Formula  Space group  System  Functional  Remark  Result
PbCl2-type EuCl₂  -  neutral point defect Liᵢ, calculated in a cell of 24 atoms  HSE06  -  computed largest gap near E_F 2.263 eV; computed highest occupied to lowest unoccupied eigenvalue gap 0.411 eV; total magnetic moment per cell 57 μB; maximum site-projected spin moment 7.025 μB
(100) CrRb₂Cl₄ surface  I4/mmm, no. 139  9.9 Å thick  HSE06  doubtful  computed band-gap energy 0.69 eV